Simulation summary

Calculations on a neutral palladium-on-scandium antisite defect in trigonal Sc3Rh2PdGa3 in P31m, trigonal (supercell size: 27 atoms) with r²SCAN yield a mean outward displacement of first-shell atoms from the defect site of -0.071 angstrom and a maximum atomic displacement in the host lattice of 0.491 angstrom.
With PBEsol, we obtain for a neutral Yb vacancy in YbZn2As2 in P-3m1 (30-atom cell, from the pure elements) a defect formation enthalpy ΔH_f of 2.68 eV.
Calculations on a (10-10) film of AgTl2VCl6 (about 12 Å thick (on the ordered crystal's own axes), with I for the outermost Cl) with PBEsol yield a net magnetic moment μ of 0.20 Bohr magnetons per atom.
With r²SCAN, we obtain for rhombohedral Lu3TeSe2H3 in R32, rhombohedral a m_h* (harmonic average over directions) of 0.202 m0, a Hill-averaged shear modulus G_H of 63.99 GPa, a Young's modulus E in the Hill approximation of 152.7 GPa, a ΔH_mix relative to LuTeH (P-6m2) and LuSeH (P-6m2) of 26.20 meV atom⁻¹, a ν (Hill average) of 0.193 and a longitudinal wave velocity of the polycrystalline aggregate of 4.309 km/s.
Calculations on a neutral hafnium interstitial in tetragonal ordered Hf0.25Zr0.75O2 in I-42m, tetragonal (supercell size: 24 atoms) with AK13 yield a median of the energy distribution of optical transitions of 1.981 eV.
Calculations on a substitutional potassium dopant in rhombohedral bismuth in R-3m, rhombohedral (1 in every 32 substituted) with r2SCAN+SOC (remark: doubtful: it includes the strain energy of another functional's geometry) yield a substitution energy E_sub of -0.09 eV.
With r2SCAN+rVV10, we obtain for cubic Ti3In in Fm-3m, cubic a DOS within ~0.4 eV of E_F of 0.869 states/eV per atom, a near-E_F spin polarization of -22.28 % and a max. atomic spin moment m_s of 1.600 μB.
Calculations on I substituting for Te (site 1 of 2) in Sc4AsTe3 in I4/mmm (1 in 12) with LDA yield a DOS within ~0.4 eV of E_F of 0.682 states/eV per atom.
With HSE06, we obtain for orthorhombic Nb6Mo5Ge (001) in Immm, orthorhombic (thickness t = 13.5 Å) a DOS within ~0.2 eV of E_F of 0.560 states/eV per atom.
With r2SCAN+D3(BJ), we obtain for germanium on the gallium site (site 4 of 6) in trigonal Ga6Se5S in P3m1, trigonal (1 in every 24 substituted) a lattice parameter a of 3.740 angstrom, a cell length c of 23.92 angstrom, an average distance from the dopant site to its 4 nearest neighbors of 2.467 angstrom and a volumetric strain based on volume per atom of 0.507 %.
With TASK, we obtain for a slab model of the (001) surface of Au2Cu3Al2 (thickness ≈ 13 Å, indices referred to the ordered cell) a work function φ of 4.05 eV.
Calculations on a neutral Br vacancy in Cs2BrClF2 in I4mm (30-atom cell) with r²SCAN yield a total magnetic moment per cell of 1 μB and a max. atomic spin moment m_s of 0.534 μB.
With r²SCAN, we obtain for silicon on the tin site in monoclinic Zn2Sn2AsSb3 in C2, monoclinic (1 in every 8 substituted) a computed gap between the highest occupied and lowest unoccupied levels of 0.198 eV.
Calculations on the (001) surface of Y2OS2 in P21/c (6.7 Å film) with HSE03 (remark: doubtful: it includes the strain energy of another functional's geometry) yield a surface energy γ of 0.77 J/m2.
Calculations on tetragonal RbAuO in I4/mmm, tetragonal with MACE-MPA-0 (machine-learned potential) yield an elastic stiffness c44 of 6.75 GPa, a ν (Hill average) of 0.323, a longitudinal wave velocity of the polycrystalline aggregate of 2.597 km/s, a transverse sound velocity v_t of the polycrystalline aggregate of 1.328 km/s and an elastic Debye temperature θ_D of 150.8 K.
With r2SCAN+D3(BJ), we obtain for β-gallium selenide in P63/mmc, hexagonal a lattice parameter a of 3.755 angstrom and a cell length c of 16.12 angstrom. In the lab, it shows a = 3.755 Å (β (GaS type), β assignment uncertain).
With r²SCAN, we obtain for a neutral tin vacancy in orthorhombic SnSi11 in C222, orthorhombic (supercell size: 48 atoms) a computed gap between the highest occupied and lowest unoccupied levels of 0.000 eV.
With r²SCAN, we obtain for a neutral magnesium-on-silver antisite defect (site 4 of 5) in tetragonal Mg3Ag12Al in P4/mmm, tetragonal (supercell size: 32 atoms) a mean outward displacement of first-shell atoms from the defect site of 0.028 angstrom and a maximum atomic displacement in the host lattice of 0.111 angstrom.
With HSE12s, we obtain for trigonal Sc2Hf3N4 in P-3m1, trigonal a DOS within ~0.2 eV of E_F of 0.235 states/eV per atom.
Calculations on N substituting for B (7-fold site) in NiB4 in R-3m (1 in 52) with r²SCAN yield a substitution energy E_sub of 1.27 eV.
With LDA, we obtain for a neutral copper-on-aluminum antisite defect in tetragonal CrCuAl2 in P4/mmm, tetragonal (32-atom simulation cell, with respect to the elemental phases) (remark: doubtful: it includes the strain energy of another functional's geometry) a defect formation enthalpy ΔH_f of 0.83 eV.
With r2SCAN+SOC, we obtain for a neutral germanium vacancy (site 1 of 2) in tetragonal La8Ge5Bi in I-4, tetragonal (28-atom simulation cell, with respect to the elemental phases) a defect formation enthalpy ΔH_f of 3.12 eV.
With PBEsol, we obtain for zirconium on the titanium site (site 2 of 3) in tetragonal Ti5MoCo4 in P4/mmm, tetragonal (1 in every 20 substituted) a substitution energy E_sub of 0.40 eV.
Calculations on boron on the carbon site (9-fold site) in hexagonal TiCrC in P-62m, hexagonal (1 in every 9 substituted) with PBEsol+DMFT yield a max. long-lived d moment (PM state) of 0.716 μB and a highest instantaneous on-site magnetic moment of the d electrons of 2.041 μB.
Calculations on orthorhombic Zr5FePt2 in Pbam, orthorhombic with PET-OMat-S (machine-learned potential) yield a minimum optical phonon frequency ω_min at the Γ point (imaginary modes negative) of 38.52 cm⁻¹.
Calculations on trigonal NiPtBi2 (11-20) in P-3m1, trigonal (thickness t = 10.7 Å) with PBEsol yield a work function φ of 4.34 eV.
Calculations on rhombohedral MgMn2F6 (10-11) in R-3, rhombohedral (thickness t = 9.2 Å) with HSE06 yield a computed VBM–CBM gap of 5.01 eV.
Calculations on the (100) surface of IrAsTe in Pmn21 (9.8 Å film) with PBEsol yield a surface energy γ of 1.49 J/m2.
With HSE06, we obtain for orthorhombic Ag2CrGaF8 (010) in Cmmm, orthorhombic (thickness t = 3.8 Å) a max. atomic spin moment m_s of 2.586 μB.
With PBEsol, we obtain for a (110) film of PtAg (about 8 Å thick ({100} on the underlying cubic axes), with Cd for the outermost Ag) (remark: doubtful) a DOS within ~0.2 eV of E_F of 0.701 states/eV per atom.
With vdW-DF3-opt1, we obtain for a sheet of Na2TcI6 in R-3 (1 layer) an energy of cleavage of 0.29 J/m2.
Calculations on orthorhombic Ba2MgAs2 (100) in Cmc21, orthorhombic (thickness t = 4.5 Å) with r2SCAN+SOC (remark: doubtful: it includes the strain energy of another functional's geometry) yield a surface energy γ of 0.60 J/m2.